Relaxed structures from a DFT study of interstitial H near the interface of HfO2/SiO2 on Si(110)

They can include metastable forms and reference structures, such as a clean host or a free molecule. Learned potentials proposed many of the starting structures, and made any amorphous part.

A periodic cell (H5Hf34O130Si122, charge -1), relaxed in HSE06:
291
Lattice="10.8885 0 0 0 11.549 0 -0.6497 0.8591 35.8661" pbc="T T T"
Si 2.398 5.86 0.195
Si 8.016 5.999 0.302
Si 1.171 7.911 0.337
Si 6.712 7.977 0.278
Si 2.543 9.863 0.263
Si 6.759 3.962 0.366
Si 7.904 10.041 0.35
Si 6.499 0.383 0.531
Si 2.59 2.138 0.483
Si 8.108 2.05 0.523
Si 1.232 0.228 0.571
Si 1.113 3.943 0.554
Si 3.925 5.966 2.094
Si 5.303 7.91 2.195
Si 3.884 9.802 2.232
Si 5.349 4.069 2.284
Si 9.337 5.978 2.286
Si 10.714 7.919 2.294
Si 9.328 9.86 2.277
Si 5.179 0.207 2.406
Si 9.436 2.1 2.419
Si 3.928 2.179 2.393
Si 10.767 0.174 2.461
Si 10.695 4.055 2.454
Si 2.585 5.991 4.118
Si 6.642 0.191 4.242
Si 6.663 4.065 4.23
Si 8.006 5.993 4.216
Si 1.182 7.894 4.214
Si 6.625 7.894 4.163
Si 2.56 9.795 4.203
Si 7.994 9.812 4.218
Si 1.238 0.188 4.322
Si 7.996 2.118 4.26
Si 2.534 2.162 4.281
Si 1.199 4.096 4.319
Si 5.266 0.194 6.136
Si 5.274 4.071 6.127
Si 3.916 5.99 6.089
Si 9.363 5.992 6.141
Si 5.292 7.889 6.095
Si 3.942 9.801 6.117
Si 9.364 9.816 6.147
Si 10.715 0.202 6.182
Si 3.929 2.139 6.167
Si 9.362 2.138 6.201
Si 10.717 4.073 6.233
Si 10.741 7.897 6.16
Si 7.992 5.977 8.047
Si 6.617 7.887 8.034
Si 1.24 11.724 8.036
Si 6.602 0.193 8.058
Si 2.564 2.127 8.083
Si 7.932 2.126 8.064
Si 6.611 4.059 8.058
Si 2.586 5.95 8.059
Si 1.246 7.895 8.061
Si 2.599 9.814 8.054
Si 7.974 9.813 8.064
Si 1.201 4.046 8.15
H 10.527 2.226 8.273
Si 9.629 2.147 9.684
Si 9.416 6.014 9.917
Si -0.159 11.669 9.877
Si 3.902 2.139 10.018
Si 5.316 4.03 10.021
Si 3.921 5.931 10.029
Si -0.132 7.921 9.961
Si 5.249 7.886 9.956
Si 3.915 9.826 10.029
Si 9.354 9.802 9.978
Si 5.273 11.751 9.988
Si -0.122 4.138 10.104
Si 2.376 2.171 11.848
Si 6.901 3.971 11.792
Si 8.073 5.987 11.793
Si 6.704 7.875 11.781
Si 1.128 11.732 11.765
Si 6.723 11.813 11.827
Si 8.246 2.047 11.863
Si 1.249 7.869 11.873
Si 8.024 9.826 11.924
Si 2.558 5.944 11.99
Si 2.521 9.846 11.963
Si 1.048 4.079 12.153
Si 5.406 4.088 13.51
Si 5.187 0.434 13.566
Si 3.86 2.336 13.584
Si 5.382 8.004 13.675
Si 4.111 9.93 13.721
Si -0.149 11.728 13.694
Si 4.097 5.993 13.787
Si 9.286 5.984 13.783
Si -0.088 7.782 13.767
Si 9.485 9.693 13.814
Si 9.176 1.899 14.065
Si 10.437 3.972 14.13
O 1.208 11.862 14.684
H 5.891 0.671 14.829
H 8.308 6.198 14.888
O 6.339 8.333 14.975
O 3.321 2.767 15.123
O 5.659 3.949 15.188
O 0.815 7.799 15.182
O 3.533 5.465 15.282
O 8.741 9.347 15.261
O 8.25 1.478 15.411
O 3.854 9.744 15.356
O 0.228 4.21 15.656
Si 4.135 4.022 15.822
Si 7.271 9.235 15.92
O 6.843 10.789 16.131
Si 1.232 11.527 16.244
O 0.413 10.143 16.399
Si 7.615 0.59 16.617
Si 0.916 8.616 16.555
Si 3.433 9.914 16.876
O 2.671 11.343 16.944
O 0.486 1.132 17.032
Si -0.146 4.488 17.183
O 2.417 8.673 17.163
O 7.2 8.499 17.349
O 4.066 3.916 17.421
O 9.392 5.377 17.357
O 6.536 1.419 17.531
O -0.038 8.013 17.687
O 8.777 11.654 17.651
O 10.407 3.164 18.044
O 1.041 5.24 17.996
O 4.51 9.917 18.09
Si 0.468 1.929 18.403
Si 8.64 5.756 18.708
O 7.051 5.887 18.651
O 1.928 2.316 19.008
Si 6.521 1.804 19.106
O 8.982 7.331 19.159
Hf 6.857 7.944 19.163
Si 10.484 7.999 19.233
Hf 3.65 3.715 19.322
O 7.309 3.168 19.351
Hf 9.124 11.136 19.489
Si 1.236 5.533 19.595
Si 4.222 9.489 19.642
O -0.11 1.022 19.654
O 4.775 7.914 19.665
O 5.013 2.061 19.75
O 2.823 5.565 19.823
O 7.718 9.626 19.889
O 7.267 0.619 19.976
O 0.577 6.973 19.994
O 10.377 9.436 19.97
O 8.99 4.994 20.094
O 2.734 9.8 20.131
O 0.568 4.366 20.485
O 5.012 4.787 20.495
Hf 6.988 4.56 20.72
O 5.232 10.136 20.723
O 6.69 6.726 21.016
Hf 1.61 1.471 21.064
O 3 2.951 21.123
Hf 4.485 6.646 21.406
O 9.034 11.289 21.535
Hf 6.912 10.765 21.591
O 3.17 12.034 21.792
Hf 10.089 4.666 21.925
Hf 4.589 2.104 21.964
O 3.088 7.97 22.025
O 0.721 11.204 21.989
O 6.383 3.07 22.065
O 9.536 7.455 22.108
Hf 2.481 10.001 22.135
Hf 9.986 9.437 22.232
O 8.068 5.032 22.521
O 7.787 9.217 22.605
O 5.654 12.009 22.625
O 9.44 2.886 22.704
O 1.008 2.163 22.82
O 3.394 5.583 22.789
Hf 7.724 7.128 22.809
O 0.944 8.786 22.939
O 0.511 5.558 22.99
O 5.598 7.399 23.104
Hf 10.134 0.882 23.231
Hf 1.778 6.982 23.445
O 3.751 2.894 23.715
Hf 7.57 2.905 23.75
O 3.776 10.021 23.759
O 8.227 0.979 23.882
O 9.796 10.499 23.895
O 5.968 4.683 24.456
Hf 4.004 4.838 24.523
Hf 4.868 8.492 24.617
O 6.268 10.126 24.633
Hf 4.955 11.679 24.57
Hf 1.904 2.3 24.73
O 6.047 1.867 24.806
O 8.322 6.708 24.752
O 3.324 7.114 24.833
O 0.192 1.158 25.006
O 3.119 0.78 25.254
O 2.082 4.279 25.264
O 0.683 6.803 25.361
Hf 8.266 10.537 25.401
O 7.939 3.518 25.65
Hf 7.136 5.444 26.015
O 5.855 7.087 26
O 9.66 9.185 25.982
Hf 9.788 7.316 26.114
O 8.897 12.016 26.465
O 4.491 9.228 26.592
O 5.23 11.806 26.633
Hf 6.431 2.345 26.746
O 3.888 5.412 26.651
Hf 1.749 5.677 26.799
O 1.596 2.057 26.884
Hf -0.101 12.078 27.045
O 7.348 9.874 27.079
O 4.401 2.565 27.211
O 8.575 6.13 27.327
Hf 3.241 0.805 27.411
O 6.225 4.272 27.415
O 1.727 10.838 27.373
Hf 4.447 7.339 27.458
O 0.14 4.683 27.572
O 2.433 7.542 27.605
Hf 5.697 10.212 27.912
O -0.141 7.426 27.981
Hf 1.109 9.041 28.272
Hf 4.393 4.191 28.43
O 6.83 1.61 28.504
O -0.432 1.77 28.473
O 2.453 4.558 28.471
O -0.5 10.462 28.482
Hf 1.031 3.054 28.703
O 5.329 8.507 28.932
Hf 9.762 5.682 28.985
O 4.894 6.069 29.029
O 4.276 11.441 29.013
O 2.622 1.837 29.266
O 8.249 4.627 29.731
O 8.053 11.294 29.687
Si 9.524 10.655 29.851
Si 7.31 1.154 29.965
O 0.185 4.349 30.134
O 1.738 8.958 30.072
O 4.673 3.299 30.324
O 9.251 9.19 30.37
Hf 4.096 1.144 30.593
O 8.325 2.2 30.627
O 9.715 6.753 30.643
Hf 5.353 7.231 30.636
O 6.021 0.909 30.896
O -0.454 11.507 30.867
O 7.215 7.59 31.019
Si 8.165 3.748 31.074
Si 8.778 7.919 31.219
O 3.982 8.398 31.377
Si 2.389 8.49 31.497
O 0.422 2.328 31.641
Si 0.047 3.909 31.708
Si 5.186 4.051 31.724
O 4.837 5.6 31.701
O 6.783 3.906 31.879
O 1.788 7.048 31.913
Si -0.219 0.909 32.136
O 9.383 4.089 32.107
O 3.296 11.777 32.126
O 1.099 4.671 32.659
O 1.988 9.524 32.653
O 4.422 3.115 32.825
O 8.971 8.325 32.769
O 9.286 1.111 32.936
Si 2.283 11.031 33.145
O 0.87 11.8 33.107
Si 1.28 6.206 33.188
O -0.194 6.624 33.658
Si 9.572 7.678 34.1
Si 8.965 1.153 34.515
Si 4.359 3.068 34.461
O 2.261 6.425 34.474
O 2.743 10.932 34.702
O 8.146 2.494 34.922
O 2.818 3.075 34.94
O 8.416 6.887 34.897
H 5.171 8.806 34.944
O 8.178 11.335 34.905
O 5.043 1.7 35.002
O 5.124 4.416 34.952
O -0.626 8.828 34.999
O -0.503 1.253 35.233
H -0.471 4.633 35.272

A periodic cell (H5Hf34O130Si122, net moment 1 μB), relaxed in HSE06:
291
Lattice="10.8885 0 0 0 11.549 0 -0.6497 0.8591 35.8661" pbc="T T T"
Si 2.392 5.856 0.185
Si 8.014 5.998 0.295
Si 1.168 7.91 0.329
Si 6.706 7.974 0.271
Si 2.541 9.861 0.252
Si 7.895 10.039 0.342
Si 6.758 3.961 0.362
Si 6.493 0.383 0.526
Si 8.103 2.048 0.519
Si 2.583 2.137 0.475
Si 1.23 0.224 0.566
Si 1.106 3.943 0.552
Si 3.919 5.963 2.088
Si 5.298 7.906 2.189
Si 3.881 9.799 2.226
Si 5.344 4.067 2.279
Si 9.333 5.978 2.282
Si 10.712 7.918 2.289
Si 9.322 9.856 2.27
Si 5.173 0.205 2.402
Si 9.436 2.097 2.416
Si 3.924 2.178 2.385
Si 10.764 0.169 2.457
Si 10.69 4.055 2.456
Si 2.58 5.987 4.113
Si 6.634 0.186 4.238
Si 7.981 2.117 4.248
Si 6.655 4.068 4.226
Si 8.002 5.992 4.212
Si 1.18 7.891 4.209
Si 6.617 7.891 4.159
Si 2.558 9.793 4.198
Si 7.988 9.809 4.21
Si 1.237 0.185 4.316
Si 2.531 2.157 4.273
Si 1.197 4.088 4.319
Si 5.265 0.197 6.136
Si 5.27 4.064 6.124
Si 3.91 5.984 6.084
Si 9.355 5.988 6.138
Si 5.281 7.889 6.089
Si 3.935 9.805 6.115
Si 9.355 9.809 6.14
Si 10.71 0.194 6.171
Si 3.92 2.136 6.16
Si 9.35 2.13 6.175
Si 10.712 4.066 6.233
Si 10.735 7.893 6.15
Si 7.981 5.983 8.038
Si 6.603 7.888 8.026
Si 1.229 11.721 8.033
Si 6.609 0.194 8.053
Si 2.558 2.127 8.08
Si 7.949 2.13 8.07
Si 6.614 4.061 8.051
Si 2.584 5.963 8.056
Si 1.234 7.898 8.053
Si 2.592 9.812 8.053
Si 7.967 9.807 8.056
Si 1.206 4.059 8.152
H 10.533 2.105 8.603
Si 9.475 2.139 9.878
Si 9.402 6.02 9.905
Si 5.243 7.886 9.949
Si 10.708 11.669 9.875
Si 3.891 2.138 10.018
Si 5.302 4.03 10
Si 3.912 5.934 10.026
Si -0.128 7.919 9.962
Si 3.906 9.824 10.026
Si 9.337 9.792 9.973
Si 5.261 11.751 9.97
Si -0.146 4.131 10.093
Si 2.367 2.175 11.846
Si 6.874 4.013 11.776
Si 8.082 6.002 11.794
Si 6.693 7.876 11.777
Si 1.122 11.737 11.759
Si 6.689 11.771 11.822
Si 1.244 7.87 11.877
Si 8.029 9.814 11.932
Si 8.138 2.051 11.955
Si 2.553 5.945 11.987
Si 2.519 9.847 11.963
Si 1.036 4.081 12.144
Si 5.394 4.087 13.51
Si 5.173 0.435 13.575
Si 3.848 2.338 13.583
Si 5.382 8.005 13.677
Si 4.104 9.927 13.729
Si -0.139 11.714 13.7
Si 4.09 5.997 13.788
Si 9.276 5.995 13.794
Si -0.083 7.781 13.778
Si 9.486 9.688 13.831
Si 9.216 1.899 14.105
Si 10.437 3.992 14.144
O 1.223 11.863 14.67
H 5.893 0.683 14.825
H 8.288 6.206 14.888
O 6.35 8.341 14.959
O 3.315 2.772 15.114
O 5.652 3.947 15.178
O 0.824 7.793 15.181
O 3.53 5.461 15.274
O 8.744 9.339 15.268
O 8.248 1.48 15.399
O 3.862 9.736 15.358
O 0.235 4.226 15.652
Si 4.131 4.021 15.83
Si 7.27 9.237 15.929
O 6.848 10.798 16.108
Si 1.244 11.53 16.238
O 0.426 10.143 16.368
Si 7.621 0.589 16.625
Si 0.922 8.616 16.557
Si 3.441 9.913 16.884
O 2.684 11.346 16.929
O 0.497 1.137 17.015
Si -0.143 4.495 17.188
O 2.422 8.674 17.16
O 9.39 5.377 17.348
O 7.188 8.502 17.348
O 4.066 3.913 17.419
O 6.543 1.423 17.525
O 8.791 11.651 17.636
O -0.041 8.025 17.682
O 10.413 3.16 18.026
O 1.043 5.251 17.989
O 4.517 9.921 18.091
Si 0.477 1.928 18.396
O 7.051 5.894 18.639
Si 8.639 5.758 18.704
O 1.934 2.316 18.999
Si 6.525 1.809 19.106
O 8.986 7.333 19.151
Hf 6.858 7.944 19.177
Si 10.485 8.003 19.233
O 7.311 3.174 19.341
Hf 3.657 3.718 19.334
Hf 9.126 11.136 19.49
O -0.103 1.017 19.639
Si 1.241 5.537 19.593
Si 4.23 9.492 19.649
O 5.017 2.062 19.746
O 4.778 7.917 19.664
O 2.826 5.565 19.815
O 7.725 9.629 19.881
O 7.273 0.621 19.966
O 0.584 6.979 19.985
O 10.382 9.441 19.964
O 8.993 4.994 20.085
O 2.742 9.809 20.13
O 0.569 4.368 20.473
O 5.018 4.792 20.495
Hf 6.993 4.56 20.721
O 5.246 10.138 20.721
O 6.701 6.73 21.009
Hf 1.614 1.467 21.065
O 3.004 2.951 21.119
Hf 4.492 6.651 21.416
O 9.04 11.293 21.528
Hf 6.92 10.772 21.598
O 3.175 12.036 21.794
Hf 10.094 4.665 21.923
Hf 4.593 2.107 21.973
O 3.093 7.974 22.022
O 0.725 11.205 21.984
O 6.389 3.07 22.06
O 9.545 7.459 22.101
Hf 2.488 10.003 22.14
Hf 9.995 9.441 22.233
O 8.074 5.037 22.515
O 7.793 9.219 22.597
O 5.658 12.012 22.624
O 9.445 2.889 22.703
O 1.013 2.164 22.815
O 3.4 5.585 22.787
Hf 7.735 7.13 22.81
O 0.951 8.788 22.94
O 0.518 5.558 22.982
O 5.607 7.4 23.1
Hf 10.139 0.886 23.234
Hf 1.782 6.983 23.447
O 3.757 2.898 23.713
Hf 7.573 2.906 23.751
O 3.783 10.021 23.759
O 8.229 0.98 23.874
O 9.798 10.502 23.892
O 5.975 4.684 24.453
Hf 4.011 4.844 24.526
Hf 4.877 8.492 24.619
O 6.277 10.126 24.629
Hf 4.962 11.678 24.573
Hf 1.909 2.302 24.73
O 8.33 6.712 24.75
O 6.052 1.868 24.805
O 3.332 7.112 24.829
O 0.196 1.162 25.004
O 3.126 0.782 25.251
O 2.089 4.282 25.263
O 0.69 6.804 25.357
Hf 8.272 10.535 25.406
O 7.945 3.518 25.648
Hf 7.143 5.444 26.014
O 5.861 7.086 25.998
O 9.672 9.188 25.983
Hf 9.796 7.318 26.114
O 8.901 12.019 26.463
O 4.5 9.228 26.59
O 5.237 11.805 26.633
Hf 6.439 2.344 26.747
O 3.894 5.414 26.651
Hf 1.754 5.679 26.801
O 1.601 2.057 26.881
Hf -0.097 12.078 27.046
O 7.355 9.87 27.081
O 4.408 2.564 27.211
O 8.581 6.132 27.326
Hf 3.245 0.805 27.409
O 6.231 4.272 27.412
O 1.732 10.839 27.371
Hf 4.453 7.339 27.458
O 0.145 4.683 27.572
O 2.44 7.544 27.604
Hf 5.703 10.212 27.913
O -0.132 7.424 27.98
Hf 1.115 9.043 28.27
Hf 4.398 4.191 28.427
O 6.835 1.608 28.505
O -0.425 1.768 28.475
O 2.458 4.56 28.471
O -0.495 10.463 28.483
Hf 1.036 3.054 28.698
O 5.331 8.509 28.934
Hf 9.767 5.68 28.982
O 4.901 6.069 29.029
O 4.28 11.44 29.012
O 2.628 1.837 29.264
O 8.253 4.628 29.732
O 8.058 11.293 29.692
Si 9.529 10.654 29.851
Si 7.314 1.154 29.967
O 0.19 4.345 30.135
O 1.745 8.96 30.073
O 4.677 3.299 30.323
O 9.259 9.188 30.371
Hf 4.1 1.143 30.587
O 8.329 2.2 30.631
O 9.723 6.75 30.645
Hf 5.357 7.233 30.634
O 6.024 0.909 30.898
O -0.447 11.504 30.871
O 7.22 7.589 31.019
Si 8.168 3.748 31.073
Si 8.783 7.916 31.213
O 3.987 8.398 31.384
Si 2.395 8.492 31.495
O 0.427 2.326 31.652
Si 0.048 3.906 31.707
Si 5.19 4.053 31.719
O 4.84 5.601 31.703
O 6.786 3.905 31.882
O 1.789 7.052 31.916
Si -0.215 0.907 32.136
O 9.386 4.088 32.109
O 3.295 11.784 32.128
O 1.098 4.671 32.663
O 1.991 9.524 32.656
O 4.423 3.121 32.826
O 8.974 8.32 32.767
O 9.287 1.108 32.937
Si 2.283 11.033 33.14
O 0.868 11.798 33.119
Si 1.283 6.205 33.184
O -0.184 6.626 33.677
Si 9.572 7.677 34.096
Si 8.959 1.149 34.509
Si 4.354 3.071 34.454
O 2.266 6.417 34.476
O 2.745 10.932 34.702
O 8.142 2.491 34.925
O 2.814 3.077 34.939
O 8.418 6.884 34.9
H 5.158 8.801 34.944
O 8.169 11.333 34.902
O 5.035 1.703 35.006
O 5.115 4.418 34.96
O 10.251 8.83 35.006
O -0.517 1.248 35.246
H -0.492 4.629 35.284
